Calculated properties

According to AM05, HfPd5CoGe4 in Amm2 (remark: doubtful: it includes the strain energy of another functional's geometry) has an E_mix (ref. Co6HfGe4 and Pd6HfGe4, both P-6m2) of 10.30 meV/atom.